## NbAl3 [I4/mmm], Os on Al's site, the lowest of the inequivalent sites
r²SCAN results
partial charge on osmium from Bader analysis: -3.92 e
local magnetic moment on Os: 0.44 μ_B
defect relaxation volume: 1.1 Å³
nearest Os–Al separation: 2.65 Å
nearest Os–Nb separation: 2.90 Å

## AlMo3 [Pm-3n, no. 223], Os_Mo
r²SCAN results
partial charge on osmium from Bader analysis: -1.99 e
local magnetic moment on Os: 0 μ_B
defect relaxation volume: -1.6 Å³
nearest Os–Mo separation: 2.50 Å
nearest Os–Al separation: 2.75 Å

## divanadium nitride [P-31m, no. 162], Os_N, energetically preferred site among the inequivalent ones
r²SCAN results
partial charge on osmium from Bader analysis: -1.88 e
local magnetic moment on Os: 0 μ_B
defect relaxation volume: 15.1 Å³
nearest Os–V separation: 2.20 Å

## ditantalum nitride [P-31m, no. 162], osmium hopping between interstitial positions
r²SCAN results
Q_Bader(Os), lowest-energy state: -1.86 e
magnetic moment of Os in the lowest-energy state: 0 μ_B
ground-state relaxation volume: 20.8 Å³
closest Os-Ta contact in the lowest-energy structure: 2.30 Å